DFT results

According to LAK on r2SCAN geometries, an O atom (bonded to 2 Ga and 1 Zn; 3.56 Å from the defect) at interstitial H (charge -1; as a hydroxyl; nearest metals Ga at 2.4 Å, Zn at 2.7 Å, In at 2.7 Å, In at 2.9 Å and Ga at 2.9 Å) in InGaZnO4 in a low-density amorphous state at 4.75 g/cm³ (remark: such values missed their lab check; a learned potential made the glass; it may ionize in a larger cell; metals trap two of the electrons, and in HSE06 such forms are almost never as stable as charge +1) has a ¹⁷O quadrupole coupling constant (C_Q) of 5.43 MHz.

According to r²SCAN, an O atom (bonded to 2 In and 1 Zn at 1.91 to 2.03 Å) in a-In–Ga–Zn–O with cation ratio In:Ga:Zn = 3:1:1 (sample 1, generated by quenching, no defect introduced) (remark: such values missed their lab check; a learned potential made the glass) has a ¹⁷O quadrupole coupling constant (C_Q) of 4.06 MHz and an asymmetry parameter η of the electric field gradient tensor of 0.25.

At the r²SCAN level, an O atom (neighbours Zn at 2.00 Å (which has 3 O), Zn at 2.02 Å (5 O), In at 2.06 Å (5 O), In at 2.14 Å (5 O); 2.75 Å from the defect) at an O vacancy holding one H (charge +1; as H on metal; the missing O was bonded to 3 In and 1 Zn; nearest metals Zn at 1.9 Å, In at 2.2 Å, In at 2.6 Å, In at 2.7 Å and Zn at 2.7 Å) in a-In-Zn-O (cation ratio In:Zn = 1:1) (remark: such values missed their lab check; a learned potential made the glass) shows a ¹⁷O quadrupole coupling constant (C_Q) of -2.37 MHz and an asymmetry parameter η of the electric field gradient tensor of 0.82.

At the r²SCAN level, an O atom (bonded to 1 In, 2 Ga and 1 Zn; 3.23 Å from the defect) at an O vacancy (charge +2; the missing O was bonded to 2 In and 1 Ga; nearest metals In at 2.3 Å, In at 2.3 Å, Ga at 2.4 Å, Zn at 2.6 Å and Zn at 3.4 Å) in a-In–Ga–Zn–O with cation ratio In:Ga:Zn = 4:2:3 (remark: such values missed their lab check; a learned potential made the glass; the sign means little, as η is near 1) shows a ¹⁷O quadrupole coupling constant (C_Q) of 1.98 MHz and an asymmetry parameter η of the electric field gradient tensor of 0.96.

According to HSE06 on r2SCAN geometries, an O atom (bonded to 2 In and 1 Ga; 2.62 Å from the defect) at an O vacancy (charge +2; the missing O was bonded to 3 In and 1 Ga; nearest metals In at 2.3 Å, In at 2.3 Å, Ga at 2.5 Å, In at 2.6 Å and In at 3.4 Å) in a-In–Ga–Zn–O with cation ratio In:Ga:Zn = 5:1:3 (remark: such values missed their lab check; a learned potential made the glass; the sign means little, as η is near 1) has a ¹⁷O quadrupole coupling constant (C_Q) of 4.67 MHz.

According to r²SCAN, an O atom (bonded to 4 In; to 3 In without the defect; 3.36 Å from the defect) at interstitial H (charge -1; as a hydroxyl; nearest metals In at 2.2 Å, In at 2.4 Å, In at 2.5 Å, In at 3.0 Å and In at 3.4 Å) in a-In2O3 (remark: such values missed their lab check; a learned potential made the glass; it may ionize in a larger cell; metals trap two of the electrons, and in HSE06 such forms are almost never as stable as charge +1; the sign means little, as η is near 1) has a ¹⁷O quadrupole coupling constant (C_Q) of 1.94 MHz and an asymmetry parameter η of the electric field gradient tensor of 0.93.

At the HSE06 on r2SCAN geometries level, an O atom (bonded to 3 In and 1 Ga at 1.82 to 2.35 Å) in a-In–Ga–Zn–O with cation ratio In:Ga:Zn = 2:1:1 (sample 4, generated by quenching, no defect introduced) (remark: such values missed their lab check; a learned potential made the glass) shows a ¹⁷O quadrupole coupling constant (C_Q) of -3.53 MHz.

According to r²SCAN, an O atom (bonded to 3 Ga at 1.84 to 1.96 Å) in amorphous Ga-Zn oxide (Ga:Zn = 5:1) (defect-free, quenched sample 1) (remark: such values missed their lab check; a learned potential made the glass) has a ¹⁷O quadrupole coupling constant (C_Q) of 5.64 MHz and an asymmetry parameter η of the electric field gradient tensor of 0.59.

According to r²SCAN, an O atom (bonded to 3 Ga; 3.72 Å from the defect) at an O vacancy (charge 0; the missing O was bonded to 1 In and 2 Ga; nearest metals Ga at 1.5 Å, Ga at 1.6 Å, In at 2.7 Å, Zn at 3.3 Å and In at 3.5 Å) in amorphous In-Ga-Zn oxide (In:Ga:Zn = 1:3:2) (remark: such values missed their lab check; a learned potential made the glass) has a ¹⁷O quadrupole coupling constant (C_Q) of 5.16 MHz and an asymmetry parameter η of the electric field gradient tensor of 0.14.

At the r²SCAN level, an O atom (bonded to 2 In and 1 Ga; 3.46 Å from the defect) at an O vacancy (charge 0; the missing O was bonded to 1 In, 1 Ga and 2 Zn; nearest metals Ga at 1.7 Å, In at 1.9 Å, Zn at 2.4 Å, Zn at 2.9 Å and Zn at 2.9 Å) in a-In–Ga–Zn–O with cation ratio In:Ga:Zn = 3:1:2 (remark: such values missed their lab check; a learned potential made the glass; includes a lasting rearrangement of the glass) shows a ¹⁷O quadrupole coupling constant (C_Q) of 4.59 MHz and an asymmetry parameter η of the electric field gradient tensor of 0.28.

At the HSE06 on r2SCAN geometries level, an O atom (bonded to 2 In and 2 Ga; 2.37 Å from the defect) at an O vacancy holding two H (charge +2; as one H on metal and a hydroxyl; the missing O was bonded to 2 In, 1 Ga and 1 Zn; nearest metals Zn at 2.0 Å, Ga at 2.1 Å, In at 2.5 Å, In at 2.9 Å and Ga at 3.2 Å) in amorphous In-Ga-Zn oxide (In:Ga:Zn = 1:2:1) (remark: such values missed their lab check; a learned potential made the glass) shows a ¹⁷O quadrupole coupling constant (C_Q) of -3.60 MHz.

According to HSE06 on r2SCAN geometries, an O atom (bonded to 2 In and 1 Ga; 2.94 Å from the defect) at an O vacancy (charge +2; the missing O was bonded to 2 In, 1 Ga and 1 Zn; nearest metals Zn at 2.5 Å, In at 2.8 Å, Ga at 2.8 Å, In at 3.3 Å and In at 3.5 Å) in a-In–Ga–Zn–O with cation ratio In:Ga:Zn = 3:2:1 (remark: such values missed their lab check; a learned potential made the glass; includes a lasting rearrangement of the glass) has a ¹⁷O quadrupole coupling constant (C_Q) of 6.08 MHz.

According to r²SCAN, an O atom (bonded to 3 In; 3.98 Å from the defect) at interstitial H (charge +1; as a hydroxyl; nearest metals Ga at 2.5 Å, Ga at 2.6 Å, Ga at 2.6 Å, In at 2.8 Å and In at 2.9 Å) in a-In-Ga-O (cation ratio In:Ga = 2:1) (remark: such values missed their lab check; a learned potential made the glass) has a ¹⁷O quadrupole coupling constant (C_Q) of 3.95 MHz and an asymmetry parameter η of the electric field gradient tensor of 0.36.

According to r2SCAN with semicore states, an O atom (bonded to 3 Ga at 1.89 to 1.94 Å) in amorphous Ga2O3 (defect-free, quenched sample 2) (remark: such values missed their lab check; a learned potential made the glass) has a ¹⁷O quadrupole coupling constant (C_Q) of 5.73 MHz.

At the r²SCAN level, an O atom (bonded to 3 In and 1 Zn; 2.91 Å from the defect) at interstitial H (charge -1; as a hydroxyl; nearest metals Zn at 2.4 Å, Ga at 2.5 Å, In at 2.7 Å, In at 2.7 Å and In at 2.7 Å) in a-In–Ga–Zn–O with cation ratio In:Ga:Zn = 2:1:3 (remark: such values missed their lab check; a learned potential made the glass; metals trap two of the electrons, and in HSE06 such forms are almost never as stable as charge +1; includes a lasting rearrangement of the glass) shows a ¹⁷O quadrupole coupling constant (C_Q) of 2.88 MHz and an asymmetry parameter η of the electric field gradient tensor of 0.07.

At the HSE06 on r2SCAN geometries level, an O atom (bonded to 4 Zn; 3.22 Å from the defect) at an O vacancy (charge 0; the missing O was bonded to 1 In and 3 Zn; nearest metals Zn at 1.4 Å, Zn at 1.8 Å, In at 2.0 Å, Zn at 2.5 Å and Zn at 3.1 Å) in a-In-Zn-O (cation ratio In:Zn = 1:3) (remark: such values missed their lab check; a learned potential made the glass; the structure isn't a minimum in HSE06) shows a ¹⁷O quadrupole coupling constant (C_Q) of -1.50 MHz.